crystal & case & theory & remark & result \\
\hline
the reaction Al(CH3)Cl2* → AlCl2* + CH3* on Al/Cu-terminated η2-CuAl(001) (axes b < c < a) & - & harmonic transition-state theory on optB88-vdW//rev-vdW-DF2 & the same calculation in rev-vdW-DF2 missed its lab check on barriers & log10 of the forward rate constant in s⁻¹ (200 °C) 5.9; log10 of the forward rate constant in s⁻¹ (300 °C) 7.1; log10 of the forward rate constant in s⁻¹ (400 °C) 7.9; log10 of the backward rate constant in s⁻¹ (300 °C, per site at unit coverages) 9.4; log10 of the reaction probability per collision from the gas (300 °C) 0.0 \\
vacancy of oxygen at the 180-degree domain wall on (010) in polar orthorhombic (Pca21) HfO2 & with the tetragonal pattern kept and the polar layers in register, at +1% biaxial strain across the polar axis, charge +2, defect at (0.25, 0.75, 0.25) of the non-polar parent's cell, 3-fold O site, one defect per 53 Å² of wall & r2SCAN on r2SCAN+rVV10 geometries & not checked against measurements; uncorrected for its images' field, which can attract the wall & size of its energy difference between the two domains 0.021 eV \\